Computed values

fluorite-type lutetium dihydride in Fm3̄m
functional: r2SCAN meta-GGA
transverse acoustic velocity: 2.66 km s⁻¹
Debye temperature: 398 K
measured: Debye temperature = 361 K